First-principles data

- Pb2RuHfO6 in I4/m, tetragonal: MACE-MPA-0 (machine-learned potential) lowest optical phonon at the zone centre (negative if imaginary) -43.63 cm⁻¹
- L12 Cu3Ag in Pm-3m, cubic, +2% biaxial strain in (001), no Poisson relaxation: AM05 lowest optical phonon at the zone centre (negative if imaginary) 118.0 cm⁻¹